Simulation summary

Compound  Case  Functional  Remark  Formation energy from the neutral site as built, charge 0 [eV]
regular Si atom (as a self-trapping site) near the interface of Si4O5N2 on Si(001)  1.8 Å into the amorphous Si4O5N2 from interface 1, at a site bonded to 4 N, Fermi level at the VBM of Si  HSE  one site in one model; not checked against measurements  0.00
regular Sn–Al bond near the a-Al₂O₃/SnO(001) interface  0.7 Å into the SnO from interface 1, at a site bonded to 1 Al + 4 O, Fermi level at the VBM of SnO  HSE06+D3(BJ)  one site in one model; not checked against measurements  0.00